First-principles data

CsCl-type AuLu, +3% biaxial strain in (001), no Poisson relaxation
functional: DFT (LDA)
density of electronic states g(E) within roughly 0.2 eV on either side of the Fermi level: 0.509 states/eV per atom
Fermi-surface average of vF: 6.812 10⁵ m/s